Simulation summary

Crystal; Symmetry; Case; Functional; Remark; E_vac − E_CBM [eV]
rhombohedral InBiSe2 (11-20) surface; R3m; film thickness 6.3 Å; HSEsol; -; 3.73
CaPb2Br6; -; sheet; GGA-PBEsol; -; 3.84
monoclinic Sr2ZnPAs (100) surface; P2_1/m; film thickness 21.1 Å; PBEsol+D3(BJ); -; 2.01
orthorhombic Na2PtTe2 (100) surface; Cmc2_1; film thickness 7.8 Å; r²SCAN; -; 3.35
orthorhombic La2STe2 (100) surface; Cmc2_1; film thickness 9.0 Å; vdW-DF3-opt1; -; 3.46
rhombohedral RbCaCl3 (rubidium calcium trichloride); R3c; (11-20) facet, film thickness 11.3 Å; r²SCAN; -; 1.83
orthorhombic In3N2P (100) surface; Imm2; film thickness 3.7 Å; r²SCAN; -; 3.82
hexagonal SnZnSeTe; P6_3mc; ultrathin sheet, 1L nanosheet; sX-LDA; doubtful; 4.92
orthorhombic ordered PbSe0.75Te0.25 (100) surface; Imm2; film thickness 6.2 Å; r²SCAN; -; 3.10
WMo2S6; -; chromium-on-tungsten substitution in a sheet, site fraction 1/4; GGA-PBEsol; -; 4.44
orthorhombic HgP2 (100) surface; Pna2_1; film thickness 9.8 Å; LDA; -; 3.37
orthorhombic ordered CdSe0.5Te0.5 (010) surface; Pmc2_1; film thickness 7.7 Å; BLYP; -; 4.02
orthorhombic CsRbPdS2 (100) surface; Imm2; film thickness 11.0 Å; HSE03; -; 1.64
Si4CGe3; P3m1; (11-20) surface, 9.2 Å film; GGA-PBEsol; -; 4.47
rhombohedral Pb2CGe (11-20) surface; R3m; film thickness 4.0 Å; r²SCAN; -; 3.97
HfGeO4; I41/amd; (110) surface, 11.8 Å film; GGA-PBEsol; -; 4.36